Computed values

Sn3SeTe2 (I4/mmm), +0.5% uniaxial strain along [001] by DFT (r2SCAN) -> mean atomic volume 30.8 Å^3/atom
Ti4Pd3Au (Pm) by MACE-MPA-0 (machine-learned potential) -> minimum optical phonon frequency ω_min at the Γ point (imaginary modes negative) 64.35 cm⁻¹
Ni3HgAlGa (Pmmm), +1% biaxial strain in the (001) plane by vdW-DF3-opt1 -> computed energy gap 0.00 eV
Ge3Si6C (R3m) by PET-OMAD-S (machine-learned potential) -> minimum optical phonon frequency ω_min at the Γ point (imaginary modes negative) 56.23 cm⁻¹
HfGeO4 (I-4m2) by hybrid DFT (HSE06) (remark: doubtful: two programs disagree under PBEsol) -> heat of formation -2.55 eV per atom
Ir2Pt2Ni3Al7 (P4/mmm) by HISS -> mean atomic volume 12.8 Å^3/atom
C6H3Br3 (C2/c) by r²SCAN+D3(BJ) (remark: doubtful) -> electron effective mass m* 1.29 mₑ
Hf2Ti2C3 (C2/m) by MACE-MPA-0 (machine-learned potential) (remark: without LO-TO splitting) -> maximum zone-center phonon frequency (no LO-TO splitting) 611 cm⁻¹
HfNi2Ru4Zn (Amm2), under biaxial strain of -0.75% in the (001) plane by AM05 -> electronic density of states near the Fermi level (within about 0.2 eV) 0.935 states/eV per atom
W2B (ditungsten boride) (I4/mcm), at 9 GPa by DFT (r2SCAN) -> electronic density of states near the Fermi level (within about 0.2 eV) 0.524 states/eV per atom
Pt2Co5Ni3 (P3m1) by BEEF-vdW -> net magnetization 1.14 μ_B/atom
Sn2Si4GeC (Pm), at 4.5 GPa by DFT (r2SCAN) -> electronic density of states near the Fermi level (within about 0.2 eV) 0.083 states/eV per atom
SnTe2 (tin ditelluride) (Pa-3), +3% equibiaxial strain in (111), other strain components zero by DFT (r2SCAN) -> average distance from each atom to its closest neighbor 2.943 Å, min. Sn–1NN distance 3.267 Å, maximum first-shell bond length around tin 3.296 Å
NiPd2Fe (P4/mmm), under biaxial strain of -1% in the (001) plane by DFT (PBEsol) -> computed energy gap 0.00 eV
CaAgCl4 (I4/mcm) by optB88-vdW -> heat of formation -1.70 eV per atom
Fe2InSi (P4/mmm), using the Fe2AlSi cell parameters by DFT (PBEsol) -> elastic stiffness constant C12 273.6 GPa, elastic stiffness constant C13 294.4 GPa, elastic stiffness constant C33 542.3 GPa, elastic stiffness constant C44 197.1 GPa, highest spin magnetic moment among all atomic sites 0.198 μB, Poisson's ratio (Hill) 0.312